First-principles data

Compound & Space group & System & Theory & Remark & Formation energy with the Fermi level at midgap [eV] \\
\hline
ordered BeSiAs$_{1.5}$P$_{0.5}$ & C2 & vacant Si site, in the growth that favours it most & r2SCAN with HSE06 band edges & further charges may be stable & 2.45 \\
Ga4AlSb5 & R3m & Sb on Ga's site, site 3a at 0 0 0, in the growth that favours it most & r2SCAN+rVV10 with HSE06 band edges & further charges may be stable & 1.47 \\
Al$_3$O$_3$N & R$\bar{3}$m & Mg-on-Al substitution, site 3a at 0 0 0, in the growth that favours it most & r2SCAN with HSE06 band edges & further charges may be stable & 0.25 \\
SrCaSn & Pnma & Ca self-interstitial, in the growth that favours it most & r2SCAN with HSE06 band edges & further charges may be stable & 1.76 \\
Hg$_2$P$_2$O$_7$·2H$_2$O & P$\bar{1}$ & Hg self-interstitial, in equilibrium with the phases into which the crystal would decompose & r2SCAN with HSE06 band edges & further charges may be stable & 1.58 \\
calcium hexafluoroplumbate & Fm$\bar{3}$m & Li-on-Ca substitution, in equilibrium with the phases into which the crystal would decompose & r2SCAN with HSE06 band edges & further charges may be stable & 1.45 \\
Ba$_3$(BO$_3$)As & P6$_3$/mmc & C-on-As substitution, in the growth that favours it most & r2SCAN with HSE06 band edges & - & 3.20 \\
type-II clathrate Ge & Fd-3m & Al on Ge's site, site 96g at 0.07 0.07 0.37, in the growth that favours it most & r2SCAN with HSE06 band edges & - & 0.69 \\
thorium nitride bromide & P4/nmm & Tm-on-Th substitution, in the growth that favours it most & r2SCAN+rVV10 with HSE06 band edges & - & 0.63 \\
YCuW2O8 & P-1 & substitutional promethium on the yttrium site, in the growth that favours it most & r2SCAN with HSE06 band edges & - & 0.17 \\
Mg$_3$Al$_{14}$O$_{24}$ & Cm & Si-on-Al substitution, site 2a at 0.67 0 0.67, in the growth that favours it most & r2SCAN with HSE06 band edges & - & -0.05 \\
NaLaGa$_4$S$_8$ & Fddd & antisite La on the Ga sublattice, site 32h at 0.09 0.3 0.25, in the growth that favours it most & r2SCAN with HSE06 band edges & - & 1.75 \\